Computed values

orthorhombic Hf0.5Zr0.5O2 between TiN(111) electrodes, N atom (bonded to 4 Ti at 1.85 to 2.42 Å; 2.2 Å from the defect's centre; 0.4 Å into the electrode from the electrode's outer plane that the polarization points towards) at interstitial O (2.6 Å into the electrode from the electrode's outer plane that the polarization points towards) in a stack / LAK ΔSCF on r2SCAN geometries (remark: atoms' shifts narrowly missed their lab check; one small model of the interface; a lower structure may be missing; the stack's own moments are left out) / N 1s BE (vs. E$_{F}$, calibrated to one measured line): 396.10 eV / N 1s core-level shift (CLS) referenced to the mean binding energy within the electrode in the absence of the defect: -0.89 eV
monoclinic zirconium dioxide [P2$_{1}$/c, #14], Pt$_\text{Zr}$ defect, charge -3, spin 1/2, about C1 symmetry, nucleus: Zr with 7 O at 2.08 to 2.31 Å and 1 Pt at 2.79 Å, 2.79 Å from the atom with the most spin / HSE06 hybrid DFT (remark: hardly checked against measurements for such a metal; this charge is never the stable one; the isotropic part is numerically unsure by about 3 MHz; the isotropic part lacks core polarization) / isotropic ⁹¹Zr HFCC: 1.93 MHz
β-Si3N4(0001) with 6.0 OH and 6.0 NH per nm², band of the bend of OH bonded to Si (mixed with the Si-O stretch of OH bonded to Si; the lower in wavenumber of 2 such; one mode per cell) at the reacting site after the step O-H* + HfCl4 → O-HfCl3* + HCl, 1.5 nm² cell / DFT (PBEsol) (remark: such values missed their lab check in r2SCAN+rVV10; the product may have lower forms) / harmonic wavenumber: 821 cm⁻¹
divanadium nitride [P$\bar{3}$1m, #162], interstitial In (In$_\text{i}$) diffusion / PBEsol on r2SCAN geometries (remark: not checked against measurements) / in-plane migration barrier, (001) plane: 2.08 eV / upper bound on the 3D migration barrier: 3.20 eV / formation energy of the highest transition state for In migration, referenced to bulk In: 9.71 eV
alpha-quartz germania [P3$_{1}$21, #152], N$_\text{O}$ defect, net spin moment: 2 μB for charge +1, 1 μB for charge 0 / DD-r2SCAN (remark: the same atoms are lower as another defect; such values missed their lab check) / spectral width of the emission at T = 0 K (e⁻ capture, initial q = +1): 0.61 eV / PL FWHM (0 K, hole capture, initial charge 0): 0.54 eV
α-quartz SiO2(0001) with 9.7 F per nm², after adsorbing 5.6 HF per nm², reaction HF(g) → HF(surface, split or whole), 1.44 nm² cell / r2SCAN+rVV10 (remark: not checked against measurements; a rebuilt layer, which a real surface needn't reach) / integral reaction energy at this coverage, averaged from zero coverage: -0.61 eV / avg. reaction energy, initial coverage 4.2 nm⁻², final coverage as stated: -0.64 eV
reaction Rh(CH2CHCH2)(CO)2* → Rh(CH2CHCH2)(CO)* + CO* on Si-terminated MnP-type RhSi(011) (axes b < a < c) precovered with 7.6 Cl per nm², in-plane cell area 1.58 nm² / harmonic transition-state theory on RPBE//rev-vdW-DF2 (remark: the layer rearranges into a higher form than its reference, and a lower one may exist; may be too fast, as any rise to the separated fragments isn't counted) / log10 γ (reaction probability per gas-phase collision with the surface, no blocking by the layer, 300 °C): -26.5
product complex of the gas-phase ligand exchange MoCp2Cl2 + BH3 → MoHCp2Cl + BH2Cl, spin singlet / r2SCAN-D4//ωB97X-D3(BJ) (remark: not checked against measurements) / relative enthalpy at 298 K (vs. separated reactants): -117.9 kJ mol⁻¹
baddeleyite-type hafnia, Sr$_\text{Hf}$-S$_\text{O}$ associate, charge +2, on the O site with 3 Hf at 2.04 to 2.14 Å, atom: Sr with 7 O at 2.22 to 2.82 Å and 1 S at 3.00 Å, part of the defect / PBEsol ΔSCF on r2SCAN geometries (remark: such values missed their lab check, which had only other elements) / Sr 3d XPS chemical shift vs. Sr on the Hf site (q = -2): 2.37 eV
amorphous phase of In-Ga-Zn-O with 1:4:1 cation stoichiometry, Zn atom (bonded to 4 O; 2.72 Å from the defect) at interstitial H (charge -1; as H on metal; nearest metals Ga at 1.7 Å, Ga at 1.8 Å, Ga at 2.6 Å, Zn at 2.7 Å and In at 3.1 Å) / HSE06 on r2SCAN geometries (remark: such values missed their lab check; a learned potential made the glass; usually not the lowest form at this charge; the sign means little, as η is near 1) / ⁶⁷Zn quadrupole coupling C_Q (eQV_zz/h): 25.7 MHz
•N≡Al3 dangling bond with an added F, near the interface of Al$_{2}$O$_{3}$ on Al$_{0.25}$Ga$_{0.75}$N(0001), N-face Al$_{0.25}$Ga$_{0.75}$N(000$\bar{1}$)/Al$_{2}$O$_{3}$, interface no. 2, 1.3 Å on the Al$_{0.25}$Ga$_{0.75}$N side / r2SCAN meta-GGA (remark: one site in one model; the site was built around H, so may be tight; a lower structure may be missing; not checked against measurements) / binding energy of F relative to an interstitial F 5.1 Å into the Al$_{0.25}$Ga$_{0.75}$N, E$_{F}$ at the VBM of Al$_{0.25}$Ga$_{0.75}$N (positive = bound): 2.60 eV
substitutional H on an O site in amorphous indium tin oxide (In/Sn = 5/1), q = -1, H–In = 1.89 and 2.15 Å, nearest O at 2.59 Å from H / r2SCAN meta-GGA (remark: a learned potential made the glass; this method's wavenumbers just missed their lab check) / highest harmonic vibrational frequency of H: 1292 cm⁻¹ / q$_{Bader}$(H): -0.49 e
glassy Ga$_{2}$O$_{3}$, Ga atom (bonded to 5 O; 3.95 Å from the defect) at interstitial H (charge -1; as a hydroxyl; nearest metals Ga at 2.4 Å, Ga at 2.5 Å, Ga at 2.7 Å, Ga at 3.3 Å and Ga at 3.3 Å) / r2SCAN meta-GGA (remark: not checked against measurements; a learned potential made the glass; metals trap two of the electrons; includes a lasting rearrangement of the glass; without the cell's charged background, about 0.2 eV higher per unit of positive charge; with the core hole its sign may differ) / initial-state Ga 1s core-level binding energy shift relative to the Ga average in the defect-free film: -0.24 eV / initial-state chemical shift of the Ga 1s XPS binding energy from the same atom's defect-free value: -0.30 eV
amorphous In-Ga oxide (In:Ga = 2:1), O atom (neighbours Ga at 1.91 Å (which has 4 O), Ga at 1.92 Å (4 O), In at 2.24 Å (6 O), In at 2.26 Å (6 O)), defect-free, quenched sample 1, 1 eV broadening, energy scale calibrated to ZnO's measured peak / LAK with a full core hole on r2SCAN geometries (remark: not checked against measurements; a learned potential made the glass) / O K-edge XANES peak height (absolute cross section, peak 1 of 2): 1.34 Mb / oxygen K-edge photoabsorption cross section at peak 2 of 2: 0.41 Mb
reaction W(CH3)* → W* + CH3* on Si-terminated tetragonal WSi2(112) precovered with 14.5 Si per nm², in-plane cell area 1.24 nm² / rev-vdW-DF2 (remark: the search may have missed a lower arrangement of the layer) / r(W···C) of the scissile bond in the transition structure: 2.38 angstrom / ν$_{imag}$ of the transition state (magnitude, slab frozen): 93 cm⁻¹ / q$_{Bader}$(ads) at the TS: -0.13 e / zero-point energy correction to the forward activation energy: 0.00 eV
non-crystalline In-Zn oxide of metal composition In:Zn = 1:2, Zn atom (bonded to 4 O; 3.51 Å from the defect) at an O vacancy holding one H (charge -1; as H on metal; the missing O was bonded to 3 In and 2 Zn; nearest metals In at 1.8 Å, Zn at 2.1 Å, In at 2.3 Å, In at 2.8 Å and Zn at 2.9 Å) / LAK on r2SCAN geometries (remark: such values missed their lab check; a learned potential made the glass; it may ionize in a larger cell; metals trap two of the electrons, and in HSE06 such forms are almost never as stable as charge +1) / ⁶⁷Zn quadrupole coupling C_Q (eQV_zz/h): -17.6 MHz
AlN(10$\bar{1}$0) slab with a single H adsorbed on every top-layer N and a single NH$_{2}$ on every top-layer Al, band of the rock of NH2 bonded to Al (mixed with the Al-N stretch of NH2 bonded to Al; 4 modes per cell) at the reacting site after the step N-H* + N-Hf(NH2)3* → (N)2Hf(NH2)2* + NH3 (earlier: HfCl4 binds at N-H and loses Cl as HCl, then NH3 replaces the grafted group's Cl with NH2, releasing HCl (three times)), in-plane cell area of 0.9 nm² / r2SCAN+rVV10 (remark: the product may have lower forms) / ω$_{harm}$ (intensity-weighted mean): 718 cm⁻¹
interstitial B at the coincident interface between NiSi$_{2}$(111) with Si termination and TiN(111) with N termination, solute coverage 1 atom per 0.88 nm², 7:12 coincidence cell, 10.9° rotation, TiN strained -2.8% and -2.8% / r2SCAN meta-GGA (remark: this method missed its lab check; an idealized interface, with no sites tried inside the TiN; the conductor would break within itself first; the fracture surfaces are metastable) / ΔW$_{sep}$ per solute atom (Rice-Wang), solute on the TiN fracture surface, negative for embrittlement: -2.45 eV / ΔW$_{sep}$ (solute on the TiN fracture surface): -0.45 J m⁻²
HfZrO4 [Pc], Sc on Hf's site next to a vacancy of O, on the O site with 2 Hf + 1 Zr neighbours at a mean 2.11 Å, net spin 0 μB at charge +1 and 1 μB at charge 0 / DD-r2SCAN (remark: such barriers missed their lab check, and real ones can be far lower) / ΔE$_{b}$ for electron capture, q = +1 (classical, from potential energy curves along the configuration coordinate): 0.18 eV / Marcus barrier for electron capture in charge state +1: 0.13 eV
the aqueous oxidation of the Si-Ge bond of SiF3-Ge(SiH3)3 (a cluster model of SiGe) by H2O2, 3 further explicit waters, etchant at 1 mol/L, multistep oxidation / B3LYP-D4/C-PCM (remark: this method missed its lab check; ωB97M-V's barriers for Ge and SiGe are far above those from measured etch rates) / free energy rise between the two structures that determine the ωB97M-V barrier (25 °C): 44.2 kJ mol⁻¹
non-crystalline Al$_{2}$O$_{3}$ with 7.2 F atoms per square nanometre, ligand transfer F* + HI → I* + HF, which hands I to a top Al atom (originally bonded to 2 O and 2 F), surface area of 1.11 nm² per cell / ωB97M-V//r2SCAN+rVV10 (remark: not checked against measurements; one patch of a glass that a learned potential made; the surface is metastable, as it has a lower form) / E$_{ads}$ before reaction (negative = bound): -0.56 eV / ΔE$_{rxn}$ (separated reactants → separated products): 0.32 eV / reaction energy from the separated reactants to the adsorbed products, before desorption: 0.16 eV / ΔE$_{des}$ of the gaseous product: 0.15 eV
slab of Si(001) with an otherwise unterminated 2×1 surface, band of the C-H stretch of CH bonded to three Si (one mode per cell) at the reacting site before the step Cl* + H* → HCl(g) (at neighbouring atoms of two dimers in one row (Si-Cl and C-H)), in-plane cell area of 2.4 nm² / r2SCAN+rVV10 / mean bond distance of the stretching bonds: 1.101 angstrom / Cartesian interatomic force constant along the bond: 29.5 eV/Å²
amorphous phase of In-Ga-Zn-O with 5:1:3 cation stoichiometry, 8 Ga atoms, sample 6, generated by quenching, no defect introduced / r2SCAN meta-GGA (remark: such values missed their lab check; a learned potential made the glass) / absolute gallium-71 quadrupolar coupling C_Q averaged over all gallium atoms: 17.6 MHz / mean absolute ⁷¹Ga C_Q of the 4 GaO4 sites: 17.2 MHz / mean absolute ⁷¹Ga C_Q of the 3 GaO5 sites: 17.3 MHz
intermediate in the aqueous cleavage of the Ge-O bond of Ge(SiH3)3-OH (a cluster model of SiGe) by OH⁻, 3 further explicit waters, etchant at 1 mol/L, associative path; at this point: adduct / ωB97M-V/SMD//B3LYP-D4 / Wiberg bond index of the Ge–O bond to the leaving group: 0.31 / intrinsic atomic orbital (IAO) charge on the Ge center: 0.33 e / intrinsic atomic orbital (IAO) charge of the departing oxygen: -0.88 e